Ag2Se(010) (space group Pnma), d_slab = 9.6 Å by rVV10 => calculated smallest direct gap 0.789 eV; vs measured: bulk Ag2Se (P212121): band gap = 0.07 eV (approximate)
ScZrZn2(110) (space group P4/mmm), d_slab = 6.9 Å by r2SCAN => density of states within about 0.2 eV of the Fermi level 1.047 states/eV per atom
B3 AlAs, substitutional lead on the aluminum site (Pb(Al)), sublattice concentration 1/27 by PBEsol (remark: doubtful) => net spin moment of the cell 0.241 μB, largest spin moment on one atom 0.024 μB
Fr2RbScF6 (space group Fm-3m), Ti substituting for Sc, 1 in 4 by r2SCAN (remark: doubtful: the run may have ended in a false, metastable or unconverged electronic or spin state) => calculated widest gap near the Fermi level 6.138 eV, calculated gap between filled and empty levels 0.000 eV
α-SnS (space group Pnma), substitutional calcium on the tin site (Ca(Sn)), sublattice concentration 1/16 by r2SCAN+rVV10 => substitution energy -3.28 eV
CuNiV2O7 (space group Cc) by HSEsol => hole mass (harmonic mean over directions) 1.879 m_e, largest spin moment on one atom 1.713 μB, energy of mixing from Cu2V2O7 and Ni2V2O7 in the C2/c structure 1.147 meV/atom
Sc3Al3N2O6 (space group C2/m), substitutional manganese on the scandium site (Mn(Sc)) (4-fold site), sublattice concentration 1/6 by TASK => net spin moment of the cell 4 μB, largest spin moment on one atom 3.983 μB
Co4GaSe8 (space group F-43m) by r2SCAN+rVV10 => volume 19.2 Å³/atom
ZrSeTe (space group C2/m), isolated sheet, 2-layer stack by r2SCAN+D3(BJ) => mean distance to the nearest neighbour 2.754 Å, height between the outermost atoms 10.18 Å, mean spacing of the layers 6.554 Å
Ge3Si5 (space group P2/m), substitutional antimony on the silicon site (Sb(Si)) (site 3 of 5), sublattice concentration 1/20 by r2SCAN => substitution energy 1.01 eV
ZrSn3S6Se2 (space group P3m1), As substituting for Se (next to 3 Zr), 1 in 6 by GAM (remark: doubtful: it includes the strain energy of another functional's geometry) => substitution energy 2.28 eV
YSc4N5(100) (space group I4/m), d_slab = 3.6 Å by PBEsol => electron affinity 2.52 eV